{"compound": "MgCo6Si4Ge2", "space_group": "P3m1", "method": "DFT (PBEsol)", "formation energy from the elements [eV atom⁻¹]": -0.48}
{"compound": "Cs2Ca2BrCl5", "space_group": "I4/mmm", "method": "DFT (PBE)", "formation energy from the elements [eV atom⁻¹]": -2.27}
{"compound": "β-nickel sulphide", "method": "DFT (PBEsol)", "formation energy from the elements [eV atom⁻¹]": -0.47, "expt.": "formation enthalpy -82 kJ/mol (millerite, 298.15 K)"}
{"compound": "Cu2GaBSe4", "space_group": "#82", "method": "DFT-LDA", "formation energy from the elements [eV atom⁻¹]": -0.29}
{"compound": "NiTeSe", "space_group": "#156", "method": "DFT (PBE)", "remark": "doubtful: it includes the strain energy of another functional's geometry", "formation energy from the elements [eV atom⁻¹]": -0.20}
{"compound": "Sc2TaNbN4O2", "space_group": "#38", "method": "r²SCAN+rVV10", "remark": "doubtful: it includes the strain energy of another functional's geometry", "formation energy from the elements [eV atom⁻¹]": -2.06}
{"compound": "SbAsP2", "space_group": "#1", "system": "free-standing 2D crystal, layer count 1", "method": "r²SCAN+D3(BJ)", "remark": "doubtful: it includes the strain energy of another functional's geometry", "formation energy from the elements [eV atom⁻¹]": 0.24}
{"compound": "YSc2AlN4", "space_group": "R3m", "method": "DFT-LDA", "remark": "doubtful: it includes the strain energy of another functional's geometry", "formation energy from the elements [eV atom⁻¹]": -2.02}
{"compound": "monoclinic cobalt monogermanide", "space_group": "#12", "method": "MS2", "remark": "doubtful: it includes the strain energy of another functional's geometry", "formation energy from the elements [eV atom⁻¹]": -0.26}
{"compound": "TaAl", "space_group": "#123", "method": "SCAN", "remark": "doubtful: it includes the strain energy of another functional's geometry", "formation energy from the elements [eV atom⁻¹]": -0.29, "expt.": "TaAl (phase not stated): formation enthalpy -19.2 kcal/mol (298 K)"}
{"compound": "PtSn4", "space_group": "#68", "method": "r²SCAN+rVV10", "remark": "doubtful: it includes the strain energy of another functional's geometry", "formation energy from the elements [eV atom⁻¹]": -0.28}
{"compound": "Hf3Zr3C4N2", "space_group": "#150", "method": "PET-MAD-S 1.6 (machine-learned potential)", "formation energy from the elements [eV atom⁻¹]": -1.25}